[r²SCAN] ordered In0.2Ga0.8As in Cm, (010)-oriented surface, 8.1 Å thick film: electron affinity = 3.86 eV
[r²SCAN] CrNi5P (chromium nickel phosphide) in P4/mmm, point defect As_P, 1 out of 4: DOS within ~0.4 eV of EF = 0.762 states/eV per atom, spin polarization ratio near the Fermi energy = 59.06 %, net magnetic moment of the simulation cell (spin only) = 12.67 Bohr magnetons, maximum spin magnetic moment on a single atom = 2.834 Bohr magnetons
[MS0] MgV2O4 (magnesium vanadium oxide) in P3m1, point defect Sn_V (site 6 of 6), 1 out of 12 (remark: doubtful: the cell isn't fully relaxed): DOS within ~0.4 eV of EF = 0.388 states/eV per atom, spin polarization ratio near the Fermi energy = 97.92 %, net magnetic moment of the simulation cell (spin only) = 21 Bohr magnetons, maximum spin magnetic moment on a single atom = 1.843 Bohr magnetons
[r²SCAN] FeSi (iron silicide) in Pm-3m, (110)-oriented surface, 13.5 Å thick film: DOS within ~0.2 eV of EF = 0.281 states/eV per atom
[HSE] CdSnO3 (cadmium tin oxide) in R3c, (11-20)-oriented surface, 11.1 Å thick film: IP = 7.47 eV
[HSE] ZrSe2I2, atomically thin sheet: IP = 6.40 eV
[r²SCAN] scheelite-type CaMoO4 in I41/a: unit cell dimension a = 5.226 Å, c-axis lattice parameter = 11.38 Å [experiment: a = 5.23, c = 11.44 Å]
[GGA-PBEsol] Sr-Pd compound Sr2Pd in I4/mcm: elastic tensor component C33 = 40.05 GPa, elastic tensor component C44 = 10.02 GPa, Hill-averaged Poisson ratio = 0.298, vL (polycrystal) = 3.174 km/s, polycrystalline transverse sound velocity = 1.704 km/s, ΘD (elastic) = 178.5 K
[r²SCAN] Mg-Zr-Ga compound MgZrGa6 in P4/mmm, neutral point defect V_Zr, 32-atom supercell: DOS within ~0.4 eV of EF = 0.358 states/eV per atom
[GGA-PBEsol] Ag2ZnSnS4 (silver zinc tin sulfide) in I-42m, point defect I_S, 1 out of 16: substitution energy E_sub = 0.61 eV
[r²SCAN] gamma′-Co4N, point defect Ni_Co (12-fold site), 1 out of 32: DOS within ~0.4 eV of EF = 0.923 states/eV per atom, spin polarization ratio near the Fermi energy = -80.08 %, net magnetic moment of the simulation cell (spin only) = 52.9 Bohr magnetons, maximum spin magnetic moment on a single atom = 2.089 Bohr magnetons
[LDA] chalcopyrite CuAlS2 in I-42d, point defect Cr_Cu, 1 out of 10 (remark: doubtful: it includes the strain energy of another functional's geometry): substitution energy E_sub = 1.38 eV
[GGA-PBEsol] La-Ni-In compound LaNi4In6 in I-42m, (001)-oriented surface, 9.5 Å thick film: E_surf = 1.38 J m⁻²
[HSE03] La6In2N, (111) film, about 12 Å thick (on the ordered crystal's own axes), with Tl for the outermost In: calculated band gap = 0.00 eV
[HSE] Mg2CdHgSe4 (magnesium cadmium mercury selenide) in P3m1, (11-20)-oriented surface, 6.4 Å thick film: IP = 6.31 eV
[r2SCAN+rVV10] Ti-Mn-Co compound TiMnCo4 in F-43m, point defect Cu_Co, 1 out of 16 (remark: doubtful): DOS within ~0.4 eV of EF = 0.848 states/eV per atom, spin polarization ratio near the Fermi energy = -46.93 %, net magnetic moment of the simulation cell (spin only) = 35.83 Bohr magnetons, maximum spin magnetic moment on a single atom = 3.792 Bohr magnetons
[HSE12s] TiS3 (titanium sulfide), neutral point defect S_Ti in a sheet, 32-atom supercell (remark: doubtful): IP = 5.44 eV
[HISS+SOC] Ta2SnO6 in C2/m: calculated smallest direct gap = 4.277 eV
[LDA] GeBiTe3 in P-1, neutral point defect F_i, relative to the pure elements, supercell of 30 atoms (remark: doubtful: it includes the strain energy of another functional's geometry): ΔEf = -3.04 eV
[r²SCAN] CoMnS3 in P21/m (remark: doubtful): E_form = -0.68 eV/atom
[GGA-PBEsol] Sr-Bi compound Sr2Bi3 in Immm: calculated band gap = 0.00 eV
[r²SCAN] Y-Ir compound Y5Ir3 in P63/mcm, point defect Ca_Y (14-fold site), 1 out of 20: unit cell dimension a = 8.313 Å, c-axis lattice parameter = 6.251 Å, mean dopant-site bond length (CN = 14) = 3.252 Å, ΔV/V (per-atom volumes) = 0.032 %
[GGA-PBEsol] CoSi63 (cobalt silicide) in R3: calculated E_LUMO − E_HOMO = 0.000 eV
[r²SCAN] Li2NiO2 (lithium nickel oxide) in P-3m1, (0001)-oriented surface, 9.9 Å thick film: E_surf = 0.51 J m⁻²